Calculated properties

[r2SCAN+D3(BJ)] O1-NiO2, +1.5% uniaxial deformation along [1-100]: volume per atom = 10 Å3/atom
[r2SCAN] TaCrC in P3m1: N(E) within ~0.2 eV of EF = 0.427 states/eV per atom, average Fermi velocity = 4.025 10⁵ m/s
[B3LYP] argutite (GeO2), +4.5% shear deformation between [001] and [110]: frequency of the lowest Γ-point optical mode (negative values denote imaginary frequencies) = 175.9 cm-1
[evGW@r2SCAN] monoclinic CaCd2Ga2N4 in Cm, no. 8, using the CaMg2Ga2N4 cell parameters: calculated Eg (direct) = 1.653 eV
[PBEsol] tetragonal AgAl6La in P4/mmm, no. 123, using the SrAgAl6 cell parameters: bulk resistivity at room temperature = 36 μΩ-cm
[HSE06] orthorhombic CaCdMg2O4 in Cmmm, no. 65: theoretical density = 4.730 g/cm3, average distance from each atom to its closest neighbor = 2.262 Å, lattice parameter along the a axis = 6.382 Å, lattice parameter b = 9.065 Å, c = 3.218 Å, mean Mg–neighbor distance (6 nearest neighbors) = 2.266 Å
[HSEsol] B2 NiMn in Pm-3m, -0.8% uniaxial strain along [110] (remark: without LO-TO splitting): highest optical phonon frequency at Γ = 271 cm-1
[r2SCAN] trigonal AlAsIn3Sb3 in P3m1, no. 156: heat of formation = -0.3 eV/atom
[DD-PBE0] tetragonal BaBiCaF in P4/nmm, no. 129: calculated Eg (direct) = 1.897 eV
[r2SCAN] Ga2Al3P3As2 in Imm2, at 2 GPa: lattice parameter along the a axis = 3.894 Å, lattice parameter b = 19.47 Å, c = 5.505 Å, theoretical density = 3.686 g/cm3, average distance from each atom to its closest neighbor = 2.366 Å, minimum first-shell coordination distance d_min of Al = 2.357 Å
[r2SCAN] Ba2SrCa7Mg2 in I4mm: heat of formation = 0.0 eV/atom
[HSE06] orthorhombic IrNi2Sr2 in Immm, no. 71: calculated E_gap = 0.0 eV
[r2SCAN] Ga4N2AsSb in Pmm2: volume per atom = 18 Å3/atom
[PBEsol] tetragonal ordered Zn0.5Hg0.5S in P-4m2, no. 115: volume per atom = 22 Å3/atom
[MACE-MPA-0 (machine-learned potential)] HfPdNiGa in F-43m: volume per atom = 15 Å3/atom
[SOGGA11] tetragonal MoNi2Si2 in P4/mbm, no. 127: volume per atom = 13 Å3/atom